{"compound": "Ir₃Rh", "system": "slab model of the (111) surface, thickness ≈ 9 Å, Zr substituted for the outermost Rh", "method": "TM", "remark": "doubtful", "density of states N(E) averaged over approximately E_F ± 0.2 eV [states/eV per atom]": 0.899}